Calculated properties

## a-InGaZnO4 (low density, 5.53 g/cc), H atom (neighbours In at 2.23 Å (which has 5 O); nearest O at 1.76 and 2.51 Å; H at 2.27 Å) at an O vacancy holding two H (charge +1; as two H on metals; the missing O was bonded to 2 In, 1 Ga and 1 Zn; nearest metals Ga at 1.7 Å, Zn at 2.0 Å, In at 2.6 Å, In at 2.9 Å and Ga at 3.1 Å)
HSE06 on r²SCAN geometries results
remark: a learned potential made the glass; the structure isn't a minimum in HSE06; this form is never the stable one in HSE06
¹H Fermi contact hyperfine coupling: 882 MHz
principal value of A(¹H) with the smallest magnitude: 877 MHz
¹H hyperfine coupling tensor principal component (intermediate in magnitude): 885 MHz
A_max(¹H) (hyperfine principal value of largest magnitude): 886 MHz